Within PBEsol, orthorhombic Ga$_3$PAs$_2$ (space group C222$_1$) is found to have a volume of 21.8 Å³/atom. trigonal PbBiAsO$_6$ (space group P312) was studied in PBEsol, where its volume equals 14.4 Å³/atom. SrPb4SeS4 (space group Imm2) was studied in PBEsol, where its volume equals 26.4 Å³/atom. trigonal Ba$_2$Ag$_6$In intermetallic (space group P$\bar{3}$m1) was studied in OFR2, where its volume equals 24.0 Å³/atom. Within rev-vdW-DF2, monoclinic TiSn$_2$TaSe$_6$S$_2$ (space group Pm) is found to have a volume of 24.2 Å³/atom. Ca3Cu3Ga6Sn2Si (space group C2) was studied in PBEsol, where its volume equals 19.2 Å³/atom. Within EAM (force field), monoclinic Ta$_2$Co$_3$Cu$_3$ intermetallic (space group Cm) is found to have a volume of 12.4 Å³/atom. orthorhombic Cs$_2$LiSb (cesium lithium antimonide) (space group Cmcm) was studied in PBEsol, where its volume equals 41.8 Å³/atom. Within PBEsol, hexagonal Ca$_3$Bi$_2$Sb (calcium bismuth antimonide) (space group P6$_3$/mcm) is found to have a volume of 33.0 Å³/atom. Within PBEsol, orthorhombic Lu$_3$Ru$_2$Ge$_3$ (lutetium ruthenium germanide) (space group Cmcm) is found to have a volume of 18.5 Å³/atom. Within PET-OMAD-S (machine-learned potential), orthorhombic HfTiN$_2$ (hafnium titanium nitride) (space group Pmmn) is found to have a volume of 10.4 Å³/atom. Within MACE-MPA-0 (machine-learned potential), rhombohedral Pd$_4$Ga$_3$Sn intermetallic (space group R3) is found to have a volume of 16.1 Å³/atom.